Simulation summary

According to LAK on r²SCAN geometries, an O atom (bonded to 4 Zn; 3.27 Å from the defect) at interstitial H (charge -1; as a hydroxyl; nearest metals Zn at 2.2 Å, Zn at 2.3 Å, In at 2.5 Å, Zn at 2.7 Å and Zn at 2.9 Å) in amorphous indium gallium zinc oxide with an atomic ratio of In:Ga:Zn = 1:1:4 (remark: such values missed their lab check; a learned potential made the glass; metals trap two of the electrons, and in HSE06 such forms are almost never as stable as charge +1; includes a lasting rearrangement of the glass) has a quadrupole coupling C_Q of ¹⁷O of -1.27 MHz.
At the HISS level, interstitial Ni in 4H-SiC (space group P63mc) (net spin 2 μB at charge +2 and 1 μB at charge +1, in a metastable form at charge +1) (remark: such values missed their lab check) shows an emission width at 0 K (electron capture at charge +2) of 0.35 eV.
According to rev-vdW-DF2, SiH2I2 adsorbed on the Si-terminated Mo3Si(110) surface (remark: some starts fell apart, so it may be short-lived) has a shortest bond from adsorbate Si to surface Mo of 2.57 Å, a shortest bond from adsorbate Si to surface Si of 2.70 Å, a shortest bond from adsorbate H to surface Mo of 1.83 Å, a I-Si bond length within the adsorbate of 2.54 Å and a Si-H bond length within the adsorbate of 1.70 Å.
According to r²SCAN with HSE06 band edges, Ni at an interstitial site (Ni_i) in hexagonal La2O3 (space group P-3m1) (best-case growth conditions for incorporation, μ_Ni = 0 eV with the elemental standard state as zero) (remark: a lower state may be missing; not checked against measurements) has a formation energy with Fermi level at valence band top (charge +3) of -3.15 eV, a formation energy with Fermi level at valence band top (charge +2) of -2.31 eV, a formation energy with Fermi level at valence band top (charge +1) of 0.20 eV, a formation energy with Fermi level at valence band top (charge 0) of 3.04 eV, a formation energy with Fermi level at valence band top (charge -1) of 7.85 eV and a formation energy with Fermi level at valence band top (charge -2) of 12.44 eV.
According to RPBE on rescaled r²SCAN geometries, a free-standing 1.73 nm diameter [111] nanowire of Ta (space group Im-3m) (37 atoms per repeat) (remark: functionals differ widely on its moments; its moments gain little, and may vanish with more k-points) has a largest atomic magnetic moment of 0.00 μB.
According to r2SCAN meta-GGA, the N_O defect in a-In-Ga-O (In/Ga = 1/5) (at the oxygen site whose three bonds to gallium measured 1.83, 1.95 and 1.95 Å before defect formation) (remark: a learned potential made the glass; not checked against measurements, and a related check on crystals missed; one site in one model) has a reaction energy of filling the O vacancy (negative if favourable) (from ½N2, charge 0 when empty and -1 when filled, Fermi level at the conduction band minimum) of -0.20 eV and a reaction energy of filling the O vacancy (negative if favourable) (from ½N2, charge +2 when empty and -1 when filled, Fermi level at the conduction band minimum) of 0.24 eV.
According to r²SCAN ΔSCF on r²SCAN+rVV10 geometries, an O atom (bonded to C, and to Hf of the surface; O-C 1.27 Å, O-surface Hf 2.20 Å) of intact adsorbed CoCp(CO)2 on hydroxylated m-HfO2(-111) with terminal and bridging OH coverages of 2.3 and 2.3 nm⁻² (θ = 0.76 nm⁻²) (remark: not checked against measurements; a bond of the surface opens) has a core-level O 1s binding-energy shift (relative to O bonded to C in gaseous CoCp(CO)2) of -2.54 eV, an initial-state part of the O 1s shift (relative to O bonded to C in gaseous CoCp(CO)2) of -1.18 eV and a final-state (screening) part of the O 1s shift (relative to O bonded to C in gaseous CoCp(CO)2) of -1.36 eV.
According to RPBE//r²SCAN+rVV10, the reaction O-H* + SiMe3(NMe2) → O-SiMe3* + HNMe2 (first ligand exchange) on hydroxylated anatase TiO2(001), with 4.7 terminal OH per nm² (1.28 nm² cell) (remark: r2SCAN+rVV10 missed its lab check on barriers; a barrierless path may exist; a higher saddle may lie on the way; a lower path may exist; the saddle covers only a later part of the step) has an activation barrier (from an intermediate) of 1.24 eV, a transition-state energy (relative to the separated reactants) of 0.93 eV and a reverse barrier (from the adsorbed products) of 1.50 eV.
At the HSE06 (partly with r²SCAN force constants) + T-matrix and Boltzmann transport level, an As-on-B substitution (As_B) in cubic BP (zero net charge) (remark: the same calculation in r2SCAN missed its lab check; rough, as it's largely extrapolated to long waves; rough, as its electronic state depends on the k-points; the force constants are rough) shows a lattice thermal conductivity at 300 K (1e21 defects/cm³) of 44.0 W/(m K).
According to RPBE, interstitial C at the (112)[1-10] symmetric tilt grain boundary in θ-CuAl2 (one solute atom per 0.83 nm²) (remark: not checked against measurements; the fracture surfaces are metastable) has a Rice-Wang change in the work of separation per solute atom (negative if embrittling) (solute at its most stable site on either fracture surface) of 0.01 eV.
At the rev-vdW-DF2 level, the bond scission of adsorbed CH3C that gives CH2C* and H* on iridium (211) (remark: this method missed its lab check) shows an activation barrier from the adsorbed reactant of 0.59 eV.
At the HSE06 hybrid DFT level, F_i in a-In-Zn-O (In:Zn = 1:3) (fluoride site in the -1 state, F bound to 2 Zn (1.96, 2.05 Å), E_F at the CB edge, ref. ½F2) (remark: a learned potential made the glass; not checked against measurements; one site in one model) shows a formation energy (charge -1) of -2.61 eV.
At the scalar-relativistic MP2 level, a single gas-phase pair of neutral Sc and As atoms (lowest state found, head-on (180° c.m. scattering), c.m. energies) (remark: not checked against measurements; less sure, as one determinant describes the pair poorly) shows a distance of closest approach (at 30 eV) of 1.304 Å.
At the r²SCAN on r²SCAN+rVV10 geometries level, one H2 molecule in porous low-k organosilicate glass (SiCOH) with two methyl groups per three Si atoms (simulated as Si27C18O45H54) (most favorable site in one cell, center to nearest glass atom 2.7 Å before insertion, shortest contact after insertion 2.56 Å for H–H) (remark: not checked against measurements; the glass is a bond-switching model) shows a solution energy (from the free gas, negative if bound) of -0.02 eV.
According to r2SCAN meta-GGA, an O atom (neighbours Ga at 1.81 Å (which has 4 O), Ga at 1.89 Å (6 O), In at 2.22 Å (6 O); 2.7 Å from the defect) at interstitial H (charge -1; as H on metal; nearest metals Zn at 1.6 Å, Ga at 2.0 Å, Zn at 2.2 Å, Zn at 2.8 Å and Ga at 2.9 Å) in amorphous phase of InGaZnO4 (3 K/ps quench) (remark: not checked against measurements; a learned potential made the glass; usually not the lowest form at this charge; without the cell's charged background, about 0.2 eV higher per unit of positive charge; with the core hole its sign may differ) has an initial-state O 1s binding-energy shift (relative to its element's mean in the defect-free film) of -0.39 eV and an initial-state O 1s binding-energy shift (relative to the same atom without the defect) of -0.31 eV.
At the r2SCAN meta-GGA level, W on B's site in BN (space group F-43m) (remark: the spin is unsure) shows a unpaired electrons (charge +3) of 0.0, a unpaired electrons (charge +2) of 1, a unpaired electrons (charge +1) of 2, a unpaired electrons (charge 0) of 1, a local moment on the W atom (charge +2, in its PAW sphere) of 0.83 μB and a local moment on the W atom (charge +1, in its PAW sphere) of 1.65 μB.